Calculated properties

r²SCAN gives Zn3FeSe4 (P-4m2, No. 115) a maximum on-site magnetic moment of 3.29 μB, a magnetisation μ0M of 0.00 T and an energy gain of the FM state over the most stable alternative spin configuration of -151 meV per magnetic atom.
r²SCAN gives LiCo4O8 (F-43m) a mass per unit volume of 4.97 g/cm³, a formation energy ΔEcp relative to the most competing phases of 56 meV atom⁻¹, an energy of cohesion of 4.60 eV atom⁻¹ and a DOS(EF) of 0.55 per eV per atom.
r²SCAN gives MoRe4Ni3 (Amm2, No. 38) a mass per unit volume of 15.98 g/cm³, a formation energy ΔEcp relative to the most competing phases of 119 meV atom⁻¹, an energy of cohesion of 6.20 eV atom⁻¹ and a DOS(EF) of 0.75 per eV per atom.
r2SCAN+rVV10 gives KAu2AsP2 (C2/c, No. 15) a bulk elastic modulus of 49 GPa.
r2SCAN+rVV10 predicts that RbPdAuCl4 (P21/m) has a formation enthalpy of -1.0 eV atom⁻¹.
r²SCAN predicts that ThCoB4 (Cmmm, No. 65) has a rigidity modulus of 154.7 GPa and a modulus of elasticity in tension of 370 GPa.
HSE predicts that cubic antiperovskite K3OI has a computed minimum direct band gap of 2.37 eV.
r²SCAN gives V2IrC (P63/mmc, No. 194) a magnetization M of 0.0 Bohr magnetons per atom.